Calculated properties

| crystal | case | functional | remark | result |
|---|---|---|---|---|
| gaseous NiCp(allyl) | name: (allyl)(cyclopentadienyl)nickel | binary-encounter-Bethe (BEB) theory on G0W0 levels//ωB97X-D3(BJ) | not checked against measurements | peak electron-impact total ionization cross section (TICS) 24.4 Å²; electron energy at the ionization cross section maximum 80 eV |
| gaseous BCl | name: boron monochloride | binary-encounter-Bethe (BEB) theory on G0W0 levels//ωB97X-D3(BJ) | this method missed its lab check | peak electron-impact total ionization cross section (TICS) 5.22 Å² |
| gaseous Cu(acac)(PMe3) | name: (acetylacetonato)(trimethylphosphine)copper | binary-encounter-Bethe (BEB) theory on G0W0 levels//ωB97X-D3(BJ) | not checked against measurements | peak electron-impact total ionization cross section (TICS) 33.9 Å²; electron energy at the ionization cross section maximum 80 eV |
| gaseous AsS2 | name: arsenic disulfide | binary-encounter-Bethe (BEB) theory on G0W0 levels//ωB97X-D3(BJ) | this method missed its lab check | peak electron-impact total ionization cross section (TICS) 11.9 Å² |